Calculations on the (001) surface plane of bcc In (11.2 Å film) with r²SCAN+rVV10 (remark: doubtful) yield an electronic DOS in a window of about ±0.2 eV centered on the Fermi energy of 0.473 states/eV per atom.